Task: estimate the GW (G0W0@r2SCAN) result for WSnCu6S8 (No. 216).
Answer: calculated band gap E_g 1.56 eV

Task: estimate the HSE06 with a spin-orbit shift result for GaSe on GeBi2Te4.
Answer: calculated energy gap of the bottom layer 0.532 eV and calculated energy gap of the top layer 2.983 eV

Q: What does r2SCAN give for PtLa3 (No. 62)?
A: The electric field gradient V_zz at Pt is 26.8 ×10²¹ V/m² and the EFG asymmetry parameter η at the Pt site is 0.23.

Task: estimate the r2SCAN with spin–orbit coupling result for TiYAs (No. 139).
Answer: μ_orb of Ti (spins ∥ [1 −1 0]) -0.016 Bohr magnetons and μ_orb of Ti (spins ∥ [110]) -0.022 Bohr magnetons